Computed values

formula, symmetry, method, formation energy per atom [eV atom⁻¹]
HfSn2S2Se4, "P3m1, #156", r2SCAN+rVV10, -0.86